Q: What does r²SCAN give for orthorhombic Ni6 Rh1 Zn1 in Fmmm?
A: The magnetic moment on the rhodium atom is 0.62 μ_B and the magnetic moment on the zinc atom is -0.04 μ_B.

Task: estimate the r2SCAN+U result for tetragonal Ba2 Cu2 Eu3 Mn2 O12 in I4/mmm.
Answer: magnetic moment on the copper atom 0.12 μ_B and magnetic moment on the manganese atom -2.78 μ_B

Q: What does r²SCAN give for monoclinic Ni1 Pd1 Rh6 in C2/m?
A: The magnetic moment on the nickel atom is 1.00 μ_B and the magnetic moment on the palladium atom is 0.21 μ_B.

Q: What does r²SCAN give for monoclinic RbLiCu2(SO4)2(OH)·H2O in Cm?
A: The magnetic moment on the copper atom is 0.39 μ_B.

Q: What does r²SCAN give for Ni8Pt2Si in C2/m?
A: The magnetic moment on the platinum atom is 0.25 μ_B.

Task: estimate the r²SCAN result for rhombohedral Cu3 Ni3 Se8 in R-3m.
Answer: magnetic moment on the nickel atom 0.54 μ_B

Q: What does r²SCAN give for monoclinic Mn1 Pd8 V2 in C2/m?
A: The magnetic moment on the vanadium atom is -1.67 μ_B and the magnetic moment on the manganese atom is 4.15 μ_B.

Q: What does r2SCAN+U give for monoclinic Am2 Ga1 Mn1 O6 in P2_1/c?
A: The magnetic moment on the manganese atom is -3.30 μ_B and the magnetic moment on the americium atom is 5.41 μ_B.

Q: What does r²SCAN give for tetragonal Cu1 Pd1 Pt1 Rh1 in P4mm?
A: The magnetic moment on the rhodium atom is 1.16 μ_B, the magnetic moment on the palladium atom is 0.36 μ_B, the magnetic moment on the platinum atom is 0.35 μ_B and the magnetic moment on the copper atom is 0.07 μ_B.

Task: estimate the r²SCAN result for Ca3Ga3Sn2O12 in Ia-3d.
Answer: magnetic moment on the oxygen atom 0.08 μ_B

Task: estimate the r²SCAN result for tetragonal Fe2 Ni1 Rh1 in I4/mmm.
Answer: magnetic moment on the iron atom 3.24 μ_B, magnetic moment on the nickel atom 0.86 μ_B and magnetic moment on the rhodium atom 0.85 μ_B

Q: What does r²SCAN give for cubic Ni1 Ru1 Y2 in Fm-3m?
A: The magnetic moment on the yttrium atom is -0.06 μ_B, the magnetic moment on the nickel atom is 0.51 μ_B and the magnetic moment on the ruthenium atom is 0.22 μ_B.

Task: estimate the r²SCAN result for monoclinic Ni1 P1 S1 in P2_1/c.
Answer: magnetic moment on the nickel atom 0.68 μ_B, magnetic moment on the phosphorus atom 0.04 μ_B and magnetic moment on the sulfur atom 0.08 μ_B

Q: What does r²SCAN give for cubic Ag1 Ca12 Zn6 in Im-3?
A: The magnetic moment on the silver atom is -0.09 μ_B.

Q: What does r²SCAN give for Li2PaGeSe4 in P2/m?
A: The magnetic moment on the protactinium atom is 0.81 μ_B.

Task: estimate the r²SCAN result for V5Fe6Ni in Immm.
Answer: magnetic moment on the nickel atom 0.63 μ_B

Task: estimate the r2SCAN+U result for rhombohedral Co1 F6 Li2 Ni1 in R3.
Answer: magnetic moment on the nickel atom -1.74 μ_B and magnetic moment on the cobalt atom 2.63 μ_B

Q: What does r2SCAN+rVV10 give for MnNpSe4 in P2/m?
A: The magnetic moment on the manganese atom is 3.48 μ_B and the magnetic moment on the neptunium atom is 3.02 μ_B.

Task: estimate the r2SCAN+rVV10 result for monoclinic Cl6 Fr1 Pu2 in C2/m.
Answer: magnetic moment on the plutonium atom 5.09 μ_B

Q: What does r²SCAN give for tetragonal Ti2 W1 in I4/mmm?
A: The magnetic moment on the titanium atom is 0.40 μ_B and the magnetic moment on the tungsten atom is -0.12 μ_B.

Task: estimate the r2SCAN+rVV10 result for rhombohedral Ce3 Rb4 S8 V1 in R-3m.
Answer: magnetic moment on the cerium atom 0.76 μ_B and magnetic moment on the vanadium atom 2.44 μ_B

Task: estimate the r2SCAN+U result for monoclinic Ce2 F12 Na5 in C2/m.
Answer: magnetic moment on the cerium atom 0.48 μ_B

Task: estimate the r²SCAN result for monoclinic Ba1 O8 P2 Pu1 in C2/m.
Answer: magnetic moment on the plutonium atom 3.53 μ_B

Task: estimate the r²SCAN result for Gd2CI in P63/mmc.
Answer: magnetic moment on the gadolinium atom 7.06 μ_B and magnetic moment on the carbon atom -0.23 μ_B

Q: What does r²SCAN give for monoclinic Ba3 Ca1 Sr6 in P2_1/m?
A: The magnetic moment on the calcium atom is -0.07 μ_B.

Task: estimate the r²SCAN result for triclinic Am1 I4 O12 Pd1 in P1.
Answer: magnetic moment on the palladium atom 0.53 μ_B and magnetic moment on the americium atom 5.69 μ_B

Task: estimate the r2SCAN+rVV10 result for monoclinic Eu1 K3 P2 S8 in P2_1.
Answer: magnetic moment on the europium atom 6.43 μ_B

Task: estimate the r²SCAN result for orthorhombic Bi1 Mn2 Se4 in Cmcm.
Answer: magnetic moment on the bismuth atom 0.10 μ_B and magnetic moment on the manganese atom 4.15 μ_B

Task: estimate the r2SCAN+U result for orthorhombic Cl1 Cr1 O4 Sr2 in Pbcm.
Answer: magnetic moment on the chromium atom 0.77 μ_B

Task: estimate the r²SCAN result for orthorhombic triiron aluminide in Immm.
Answer: magnetic moment on the aluminum atom -0.14 μ_B

Q: What does r²SCAN give for Am(BF4)3 in P63/m?
A: The magnetic moment on the americium atom is 5.52 μ_B.

Task: estimate the r²SCAN result for Chevrel-phase CeMo6Se8.
Answer: magnetic moment on the cerium atom 1.00 μ_B